Formula, Space group, Case, Theory, (001)[100] ideal shear strength [GPa], Shear strain γ at the maximum of the stress–strain curve [%]
Hf4Al4C7, P-3m1, "plane: (0 0 1), along: 1 0 0", r2SCAN, 20.77, 18
MgTi3O6, R-3, -, r2SCAN+U, 12.41, 18